First-principles data

Within r²SCAN, Pd5AuInBi (Immm, orthorhombic) is found to have a volume of 17.0 Å³/atom.

Within AM05, Cl substituting for S in Pd3S4 (Fd-3m) (1 in 32) is found to have a density of states within about 0.4 eV of the Fermi level of 0.473 states/eV per atom.